Calculated properties

Within PET-OMAD-S (machine-learned potential), CdAl<sub>4</sub>As<sub>4</sub>Te (R3m) (constrained to the CdAl<sub>4</sub>P<sub>4</sub>Te lattice) is found to have a lowest ω<sub>opt</sub>(Γ) (< 0 if imaginary) of 15.29 cm-1.
TaN (P-62m) (+0.8% biaxial strain in the (0001) plane) was studied in r²SCAN, where its calculated band gap equals 0.0 eV. Measurements on unstrained TaN (ε, hexagonal, P-62m) find a band gap of 0 eV (a metal, no gap).
Within r²SCAN, MgSc<sub>2</sub>SnO<sub>6</sub> (R3) (at 4 GPa) is found to have a static dielectric constant of 13.
LaPtAlSi<sub>2</sub> (I4mm) was studied in r²SCAN, where its phonon resistivity ρ<sub>ph</sub> perpendicular to c at T = 300 K equals 25.27 micro-ohm cm, its phonon-limited electrical resistivity ρ<sub>c</sub> at 300 K equals 41.35 micro-ohm cm, its electron-phonon coupling strength λ equals 0.604 and its electron mean free path λ (300 K) equals 6.390 nm.
Within PBEsol, SnPb<sub>3</sub>Se<sub>3</sub>Te (R3m) is found to have a lowest ω<sub>opt</sub>(Γ) (< 0 if imaginary) of 32.60 cm-1.
Sr<sub>2</sub>MnO<sub>3</sub> (Immm) (-1% [010] uniaxial strain) was studied in SevenNet-0 (machine-learned potential) (remark: without LO-TO splitting), where its maximum zone-center phonon frequency (no LO-TO splitting) equals 463 cm-1.
ordered Ti<sub>2</sub>Sn<sub>0.5</sub>Ge<sub>0.5</sub>AsTe<sub>2</sub> (I-42m) (at 4.5 GPa) was studied in r2SCAN+D3(BJ), where its volumetric change equals -4.230 %.
Within PBEsol, In<sub>4</sub>BP<sub>2</sub>As<sub>3</sub> (R3m) is found to have a cell volume per atom of 24 Å³/atom.
InAlO<sub>3</sub> (R3m) (+0.5% [11-20] uniaxial strain) was studied in r²SCAN, where its unit cell dimension c equals 17.92 Å, its theoretical density equals 5.777 g cm⁻³, its average nearest-neighbor distance equals 1.935 Å, its minimum first-shell coordination distance d<sub>min</sub> of In equals 2.162 Å, its first-shell In bond distance (max.) equals 2.187 Å and its average transverse strain equals -0.162 %.
Within HSE06+D3(BJ), bismuth telluride (Pnma) is found to have an enthalpy of formation of -0.2 eV per atom. In experiments on Bi2Te3 (R-3m), the formation enthalpy is -77.4 kJ/mol, or -0.16 eV/atom (298 K).
Within PBEsol, LuWN<sub>3</sub> (R3c) is found to have an enthalpy of formation of -1.1 eV per atom.
Within PET-MAD-S 1.6 (machine-learned potential), In<sub>2</sub>Ga<sub>3</sub>AlP<sub>6</sub> (Pmm2) is found to have a cell volume per atom of 22 Å³/atom.